Crystal	Space group	System	Method	Lattice thermal conductivity [W/(m K)]	Isotopically pure lattice thermal conductivity [W/(m K)]	Lattice thermal conductivity in 100 nm grains [W/(m K)]	Lattice thermal diffusivity [mm²/s]	Isochoric heat capacity [MJ/(m³ K)]	Heat capacity weighted anharmonic linewidth percent of frequency
CoGaRhO4	P4122	300 K	r²SCAN+U	34	34	12	12	2.88	0.81